DFT results

compound	space group	case	functional	d_min(In–P) at peak stress (neighbor pairs of the unstrained lattice) [Å]	length of the longest original In–P bond at the stress maximum [Å]
InP (indium monophosphide)	F4̄3m	[111] tensile deformation with full transverse and shear relaxation	DFT-r2SCAN	2.58	2.94